First-principles data

## YZnIn2 (P4/mmm, No. 123), Y_In^{0}, 32-atom cell
HSE12 results
density of states within about 0.4 eV of the Fermi level: 0.323 states/eV per atom

## PdPtNi4B2 (Pm)
DFT (PBEsol) results
theoretical band gap: 0.00 eV

## Ni5SiSe2, Ni_Se^{0} in a sheet, 32-atom cell, from the pure elements
r2SCAN+rVV10 results
remark: doubtful: the cells may be in different spin or electronic states, so their differences needn't come from the stated change
formation energy: 3.18 eV

## Ag4GeSb3 (Pm-3m, No. 221)
vdW-DF-C09 results
remark: doubtful: it includes the strain energy of another functional's geometry
formation energy: 0.33 eV per atom

## Zr2RuGa3 (P63/mmc, No. 194), (10-10) facet, 4.5 Å film
vdW-DF3-opt2 results
density of states within about 0.2 eV of the Fermi level: 1.029 states/eV per atom

## manganese monoxide (MnO) (R-3m, No. 166), under -3.6% of biaxial strain in the (0001) plane
DFT (PBEsol) results
largest spin moment on one atom: 3.949 μB
measured: unstrained MnO (NaCl type, rhombohedrally distorted, R-3m): ordered moment = 4.7 μB (for Mn)

## SrCF (C2/m, No. 12)
HSE06 hybrid DFT results
theoretical widest gap near the Fermi level: 5.016 eV
theoretical gap between filled and empty levels: 5.016 eV

## AlB2-type tantalum diboride (P6/mmm, No. 191), (10-11) facet, 16.6 Å film
v2-sregTM results
density of states within about 0.2 eV of the Fermi level: 0.265 states/eV per atom

## InCu3Ga4O8 (Pmm2, No. 25), V_Cu^{0} (site 1 of 3), 32-atom cell, from the pure elements
HSE06 hybrid DFT results
remark: doubtful: it includes the strain energy of another functional's geometry
formation energy: 1.34 eV

## Zr3GeN (Cmcm, No. 63), Hf_Zr (14-fold site), 1 in 18
r2SCAN+SOC results
density of states within about 0.4 eV of the Fermi level: 0.427 states/eV per atom

## lead(IV) oxide (PbO2) (Pnnm, No. 58), (010) facet, 12.5 Å film
HSEsol+SOC results
theoretical smallest direct gap: 1.159 eV

## Ag5F4Br (I4/m, No. 87), (100) facet, 3.9 Å film
HSE06 hybrid DFT results
ionization energy: 6.16 eV